Simulation summary

* monoclinic Bi₆La₂LuY₃ (C2/m): SOGGA density of states within about 0.4 eV of the Fermi level 0.190 states/eV per atom
* tetragonal Ga₄HfSb₄Ta₃ (I4mm): r²SCAN+rVV10 density of states within about 0.4 eV of the Fermi level 0.476 states/eV per atom
* trigonal Ga₃Hg₃S₃SeTe₂ (P31m): mTASK density of states within about 0.4 eV of the Fermi level 0.188 states/eV per atom
* orthorhombic Li₄Ta₃W₃ (Amm2): HSE06 density of states within about 0.4 eV of the Fermi level 0.602 states/eV per atom, highest zone-centre vibration of the computed cell 408.1 cm⁻¹
* tetragonal Mo₂Ta (P4/mmm): WC density of states within about 0.4 eV of the Fermi level 0.552 states/eV per atom
* orthorhombic Mo₂Te₈TiW (Pmm2), at 1.5 GPa: HSE06 density of states within about 0.4 eV of the Fermi level 0.270 states/eV per atom
* orthorhombic CaCdCu₄O₆ (Pmm2), +3% biaxial strain in the (100) plane, other dimensions held: r²SCAN+SOC density of states within about 0.4 eV of the Fermi level 0.297 states/eV per atom, energy relative to the unstrained cell 10.07 meV/atom, mean in-plane stress, positive in tension 4.356 GPa
* tetragonal CMn₂ (I4/mcm): PBEsol density of states within about 0.4 eV of the Fermi level 1.066 states/eV per atom, spin polarisation near the Fermi level 0.04 %, largest spin moment on one atom 0.272 μB
* tetragonal PbSn (P4/mmm): WC density of states within about 0.4 eV of the Fermi level 0.480 states/eV per atom
* AlB2-type TiB2 (P6/mmm): AM05+SOC density of states within about 0.4 eV of the Fermi level 0.142 states/eV per atom
* monoclinic SbSe₃Te₂ (Pm): r²SCAN density of states within about 0.4 eV of the Fermi level 0.416 states/eV per atom, highest zone-centre vibration of the computed cell 180.8 cm⁻¹
* hexagonal Li₅Na (P-62m): PBEsol density of states within about 0.4 eV of the Fermi level 0.471 states/eV per atom, highest zone-centre vibration of the computed cell 291.1 cm⁻¹, energy of mixing from Na and Li in the P63/mmc structure 30.56 meV/atom
* LaCeIr2Ga6 (Amm2): PBEsol density of states within about 0.4 eV of the Fermi level 1.228 states/eV per atom, energy of mixing from LaIrGa3 and CeIrGa3 in the I4mm structure 5.420 meV/atom
* monoclinic ordered InP₀.₅As₀.₅ (C2/m): r²SCAN density of states within about 0.4 eV of the Fermi level 0.460 states/eV per atom, highest zone-centre vibration of the computed cell 234.4 cm⁻¹
* Y4Hf3ZrP4 (C2/m): optB88-vdW density of states within about 0.4 eV of the Fermi level 0.837 states/eV per atom
* tetragonal CoFeSn₄ (I422): WC density of states within about 0.4 eV of the Fermi level 0.764 states/eV per atom, spin polarisation near the Fermi level -35.90 %, largest spin moment on one atom 1.865 μB